DFT results

α-WO3 [P4/nmm] by DFT-HSE06 => theoretical widest band gap in the vicinity of the Fermi level 1.714 eV, theoretical HOMO-LUMO energy gap ΔE_HL 1.714 eV; vs observed: WO3 (phase not stated): band gap 2.8 eV (orthorhombic)
Ni5Si2 [P2/m], gold replacing nickel (11-fold site), 1 in every 20 substituted by HISS => DOS within ~0.4 eV of E_F 0.241 states/eV per atom
Ga3AlY4O12 [P-1] by DFT-HSE06 => formation energy referenced to the Pnma phases of YGaO3 and YAlO3 4.148 meV atom⁻¹
(100) Al2BaS4 surface [I422], 15.3 Å thick by BEEF-vdW (remark: doubtful: it includes the strain energy of another functional's geometry) => surface energy σ 0.29 J/m^2
SnIn4Zn3Ba2 [P-4m2] by DFT-PBEsol => DOS within ~0.4 eV of E_F 0.370 states/eV per atom
(110) Ag2BaSb2 surface [P4/nmm], 9.5 Å thick by DFT-HSE06 (remark: doubtful: it includes the strain energy of another functional's geometry) => surface energy σ 0.62 J/m^2
Au4Ca3Ge2 [C2/m] by WC => DOS within ~0.2 eV of E_F 0.451 states/eV per atom
CuAu8 [I4/mmm], neutral copper antisite on the gold site (next to 10 Au and 2 Cu), 27-atom simulation cell, Cu-rich chemical potentials by WC (remark: doubtful: it includes the strain energy of another functional's geometry) => ΔE_f 0.12 eV
(101) In2ZnPd3 surface [P4/mmm], 6.0 Å thick by DFT-r2SCAN => DOS within ~0.2 eV of E_F 0.438 states/eV per atom
high-pressure clinoenstatite (MgSiO3), hydrogen replacing oxygen (4-fold site), 1 in every 24 substituted by DFT (LDA) (remark: doubtful: it includes the strain energy of another functional's geometry) => ΔE_sub 7.89 eV
(111) Zn3Pd surface [Pm-3m], 4.4 Å thick by r²SCAN+rVV10 => WF 4.54 eV
Ag3RhSc2Mg2 [I4/mmm] by DFT (LDA) => DOS within ~0.4 eV of E_F 0.577 states/eV per atom, formation energy referenced to the P4/mmm phases of Sc4RhAg3 and Mg4RhAg3 -20.83 meV atom⁻¹
SnPb4S4Se [C2], aluminum replacing tin, 1 in every 5 substituted by DFT-HSE06 (remark: doubtful: the cells may differ in a second way, such as a distortion that only some of them made, so their differences needn't come from the stated change) => ΔE_sub -0.78 eV
Sn4CuAu3 [P-3m1], neutral missing gold atom (site 3 of 4), 48 atoms per supercell, pure elements as reference by SOGGA11 (remark: doubtful: it includes the strain energy of another functional's geometry) => ΔE_f 0.73 eV
(010) Mo3V2Ta3 surface [Immm], 6.7 Å thick by DFT-HSE06 => DOS within ~0.2 eV of E_F 0.758 states/eV per atom
Cu10Pt2PdCo [Pm] by DFT-HSE06 => theoretical bandgap 0.00 eV
(100) Sn2Ga2In3 surface [C2/m], 5.1 Å thick by DFT-PBEsol => DOS within ~0.2 eV of E_F 0.524 states/eV per atom
Ti2ScLiO6 [Pmc2_1], neutral titanium antisite on the scandium site, 40-atom host supercell by mTASK => total spin magnetic moment of the cell 1 Bohr magnetons, largest on-site spin moment 0.963 Bohr magnetons
InGa3Se4 [Pmm2], Sb substituting for Se (site 2 of 4), 1 in 16 by r²SCAN+D3(BJ) => ΔE_sub 2.27 eV
Al6WTi [C2/m] by DFT-r2SCAN => cell length a 9.204 Å, b lattice parameter 3.782 Å, lattice parameter c 7.618 Å
AlLuSi [Cmcm], neutral missing silicon atom, 36-atom host supercell by DFT-PBEsol => DOS within ~0.4 eV of E_F 0.319 states/eV per atom
Al3In3PAs5 [Pm], tellurium replacing arsenic (site 3 of 5), 1 in every 10 substituted by DFT-r2SCAN => cell length a 7.232 Å, b lattice parameter 4.156 Å, lattice parameter c 10.31 Å, average distance from the impurity site to the 4 nearest atoms 2.813 Å, change in cell volume per atom 2.866 %
(111) cubic Pt3Zr surface, 9.2 Å thick by HSE12 (remark: doubtful: it includes the strain energy of another functional's geometry) => surface energy σ 2.02 J/m^2
Cr2MnGeS6 [R3], phosphorus replacing sulfur (site 2 of 2), 1 in every 18 substituted by DFT-HSE06 => total spin magnetic moment of the cell 28.08 Bohr magnetons, largest on-site spin moment 3.764 Bohr magnetons
famatinite Cu3SbS4 [I-42m], indium replacing copper (site 2 of 2), 1 in every 12 substituted by DFT-HSE06 => DOS within ~0.4 eV of E_F 0.222 states/eV per atom
CrP [P-6m2], sulfur replacing phosphorus, S doping level: 5.56% by v2-sregTM => DOS within ~0.4 eV of E_F 0.567 states/eV per atom
AlPd5Sc2 [Pbam], platinum replacing palladium (next to 2 Al, 7 Pd and 4 Sc), 1 in every 20 substituted by MACE-MPA-0 (machine-learned potential) => ΔE_sub -0.43 eV
Sr2NiO3Cl [P4/nmm], (100) surface, 3.8 Å film by DFT-r2SCAN => magnetic moment per atom 0.15 μB/atom
Zn3Zr2 [P4/mbm], neutral missing zirconium atom, 30-atom simulation cell, Zr-rich chemical potentials by r²SCAN+SOC => ΔE_f 3.57 eV
Cu2SrO3 [Cmmm], cerium replacing strontium, 1 in every 6 substituted by DFT-PBEsol => DOS within ~0.4 eV of E_F 0.397 states/eV per atom
NaOsOCl4 [C2/m], sheet, 1 layer by r²SCAN+D3(BJ) (remark: doubtful) => magnetic moment per atom 0.07 μB/atom
RuBa2H6 [Fm-3m], neutral missing ruthenium atom, 36 atoms per supercell, pure elements as reference by MACE-MPA-0 (machine-learned potential) => ΔE_f 4.35 eV